Computed values

initially bare GaAs(110), after adsorbing 8.9 HF per nm², removal of one surface atom as GaF(g), 1.35 nm² cell by rev-vdW-DF2//r²SCAN+rVV10 (remark: not checked against measurements; an upper bound) => removal energy at the easiest site found, with any ligands taken from the surface 2.38 eV
cyclo[C(C(CH)(CH3))CHCHC(CH3)CHCH]* + O* → cyclo[C(C(C)(CH3))CHCHC(CH3)CHCH]* + OH* on Ru(0001) by r²SCAN+rVV10//rev-vdW-DF2 (remark: the same calculation in rev-vdW-DF2 missed its lab check) => activation energy relative to the separately adsorbed reactants 1.63 eV
amorphous InGaZnO4 (a-InGaZnO4), Ga atom (bonded to 4 O; 3.91 Å from the defect) at an O vacancy (charge +2; the missing O was bonded to 3 In and 1 Ga; nearest metals In at 2.1 Å, Ga at 2.3 Å, In at 2.5 Å, In at 3.0 Å and Ga at 3.3 Å) by LAK on r²SCAN geometries (remark: such values missed their lab check; a learned potential made the glass; includes a lasting rearrangement of the glass) => C_Q(⁷¹Ga) 19.3 MHz
α-Al2O3 (R-3c), Fe on Al's site, charge +2, 3 unpaired electrons by GGA-PBEsol => nearest-neighbor Fe–O distance (3 O atoms) 1.81 Å, longitudinal force constant Φ_L(Fe–O) for the 3 O atoms nearest to Fe 10.6 eV/Å², interatomic distance r between Fe and its 4th–6th closest O atoms 1.92 Å, Fe–O stretching force constant for the 4th to 6th nearest O atoms 5.5 eV/Å²
single Cr_ad on Si(111) with all top-layer Si atoms singly H-terminated by r²SCAN+rVV10 (remark: may depend on the cell and k-mesh) => minimum adatom–H distance in the ground-state adsorption geometry 2.06 Å, adatom z coordinate at its ground-state site, with the clean surface's topmost atom at z = 0 -0.41 Å, Bader partial charge at the energetically preferred site 0.83 e, abs(m_s) of the adatom from Hirshfeld partitioning, lowest-energy adsorption site 4.18 Bohr magnetons
wurtzite AlN with Be on 16.7% of the cation sites and Sn on 16.7% of the cation sites, stress-free, one quasi-random Al32Be8Sn8N48 cell by HSE (remark: this method missed its lab check) => computed energy band gap (counting any defect levels) 3.27 eV
the aqueous cleavage of the Ge-Si bond of Ge(SiH3)2F-SiH3 (a cluster model of SiGe) by HF, 3 further explicit waters, etchant at 1 mol/L, associative path by ωB97M-V/C-PCM//B3LYP-D4 (remark: this method missed its lab check; ωB97M-V's barriers for Ge and SiGe are far above those from measured etch rates) => effective activation Gibbs energy at 25 °C (maximum rise above the lowest preceding minimum, reactants included) 166.2 kJ/mol, log10 k (Eyring, per bond, k in s⁻¹, 25 °C, 1 M etchant) -16.3
gas-phase reaction CoOI2⁻ → CoI2⁻ + O by ωB97M-V//ωB97X-D3(BJ) (remark: not checked against measurements; unsure, as CCSD(T) disagrees) => energy change on dissociation at 0 K 3.33 eV